First-principles data

When a tetragonal RbTiF4(0 0 1) slab (P4/nmm) is calculated with DFT (r2SCAN), the IP is 1.94 eV.
We ran r²SCAN+D4 on an I-Cu2WS4(0 0 1) slab (I-42m) and found that its IP is 5.88 eV.
When an orthorhombic La3Ni2O7(1 0 0) slab (Cmcm) is calculated with DFT (r2SCAN), the IP is 3.13 eV.
We ran DFT (r2SCAN) on a monoclinic TiO2(1 0 0) slab (C2/c) and found that its IP is 8.06 eV. Experimentally, TiO2 (anatase, I41/amd) has an ionisation energy of 7.3 eV (valence band maximum relative to vacuum).
We ran r²SCAN+U on a rhombohedral La2CuAlO6(01-18) slab (R32) and found that its IP is 6.22 eV.
When the (2-11) surface of Na3MgTaO5 (P-1) is calculated with r²SCAN+rVV10, the IP is 4.73 eV.
We ran DFT (r2SCAN) on an orthorhombic PbZrS3(0 0 1) slab (Pnma) and found that its IP is 5.93 eV.
We ran DFT (r2SCAN) on an orthorhombic BeWN2(0 1 0) slab (Pnnm) and found that its IP is 3.17 eV.
We ran DFT (r2SCAN) on the (010) surface of K2Ba3Ta2Re2O13 (Cmcm) and found that its IP is 1.05 eV.
We ran r²SCAN+rVV10 on an orthorhombic BaHgSnTe4(1 1 0) slab (Ama2) and found that its IP is 5.56 eV.
We ran DFT (r2SCAN) on a rhombohedral CoRhS3(01-12) slab (R-3) (NM calculation) and found that its IP is 5.42 eV.
When the (01-1) surface of CuSO4·5H2O (P-1) is calculated with r²SCAN+rVV10, the IP is 5.80 eV.
We ran DFT (r2SCAN) on a triclinic FePO4(0 0 1) slab (P-1) and found that its IP is 7.80 eV.
When a cubic LiCdBi(1 1 0) slab (F-43m) is calculated with r²SCAN+D4, the IP is 4.39 eV.
We ran r²SCAN+rVV10 on the (102) surface of AgMn2AlTe4 (I-42m) and found that its IP is 5.62 eV.
When the (1 1 1) facet of tetragonal davemaoite (CaSiO3) is calculated with DFT (r2SCAN), the IP is 5.68 eV.